First-principles data

Compound, Symmetry, Method, Wavelength of the reflectance dip [nm], R at the reflectance dip [%]
Ca3Ga2, Immm, r2SCAN, 600, 55
LaYMgZn, F-43m, r2SCAN, 520, 50
PdAgAl2, P4/mmm, r2SCAN, 750, 52
Y3RhPt2Sn3, P-62m, r2SCAN, 460, 44
Ba4PdAu2, C2/m, r2SCAN, 440, 23
InSn4Te5, Immm, r2SCAN+rVV10, 490, 64
PtIn7GeO8, F-43m, r2SCAN, 500, 22
Sc3Rh3Ge2Si, P-62m, r2SCAN, 500, 42
La2Cu3GaAl4, P-4m2, r2SCAN, 690, 49
SrMgBi2, P4/nmm, r2SCAN+rVV10, 700, 20
YZn2Al3, C2/m, r2SCAN, 630, 65
Mg6ZnGa5, Cmmm, r2SCAN, 550, 69
Nb4Ni2N, Fd-3m, r2SCAN, 450, 51
Sr2PtCu3As4, P-4m2, r2SCAN, 540, 32
CuNi3Se6, R3, r2SCAN, 700, 61
NbNiRh, Amm2, r2SCAN, 520, 56
YNbRu2, P4/mmm, r2SCAN, 420, 50
SrMnGe3, P63/mmc, r2SCAN, 420, 51
Y3Ir2PtSn3, P-62m, r2SCAN, 490, 45
Sc3RuRh2Ga3, P-62m, r2SCAN, 670, 43
Ca6Sb2ON, Fm-3m, r2SCAN, 620, 13
La2Pd3, Cmce, r2SCAN, 520, 44
PrBi, P4/mmm, r2SCAN+rVV10, 650, 49
LaAgSn, P-6m2, r2SCAN, 460, 41